Simulation summary

## rutile SnO2 (P4_2/mnm), point defect Os_Sn, charge +1, spin 3/2, about D2h symmetry
DD-PBE0 on HSE06 geometries results
total spin-up minus spin-down population of the O atoms: 0.83 electrons
total spin-up minus spin-down population of the Os atoms: 2.12 electrons
total spin-up minus spin-down population of the Sn atoms: 0.06 electrons

## monoclinic ZrO2, point defect Ti_Zr, charge -1, spin 1/2, about C1 symmetry
hybrid DFT (HSE06) results
total spin-up minus spin-down population of the O atoms: 0.07 electrons
total spin-up minus spin-down population of the Ti atoms: 0.90 electrons
total spin-up minus spin-down population of the Zr atoms: 0.02 electrons

## tetragonal SrTiO3 (I4/mcm), Os on Ti's site, charge +2, spin 1, about C1 symmetry
r2SCAN on HSE06 geometries results
remark: some of the distortion may be the host's own
total spin-up minus spin-down population of the O atoms: 0.75 electrons
total spin-up minus spin-down population of the Os atoms: 1.16 electrons
total spin-up minus spin-down population of the Sr atoms: 0.02 electrons
total spin-up minus spin-down population of the Ti atoms: 0.07 electrons

## wurtzite ZnO, point defect Os_Zn, charge +3, spin 1/2, about Cs symmetry
hybrid DFT (HSE06) results
total spin-up minus spin-down population of the O atoms: 0.27 electrons
total spin-up minus spin-down population of the Os atoms: 0.70 electrons
total spin-up minus spin-down population of the Zn atoms: 0.03 electrons